compound & case & theory & remark & result \\
\hline
gaseous WF(NH2) & name: amidofluorotungsten & ωB97M-V without VV10//ωB97X-D3(BJ) & a ground state's spin is unsure & molecular dipole moment 3.24 D \\
gaseous Co(dmp)2 & dmp: 3-dimethylaminopropyl & PBE0-D3(BJ) & a ground state's spin is unsure & dipole moment μ 0.10 D; highest occupied molecular orbital eigenvalue, ε_HOMO -4.67 eV; computed E_gap (HOMO-LUMO) 4.45 eV; E_ZPE 884.2 kJ mol⁻¹; standard-state entropy at 298 K 506 J/(mol K); strongest infrared absorption peak, harmonic wavenumber 3013 cm⁻¹ \\
gaseous W(CO)(NH3) & name: ammine(carbonyl)tungsten & ωB97M-V without VV10//ωB97X-D3(BJ) & - & molecular dipole moment 5.82 D \\
gaseous Se(SH)2 & name: bis(sulfanyl)selenium & ωB97M-V without VV10//ωB97X-D3(BJ) & - & molecular dipole moment 0.04 D \\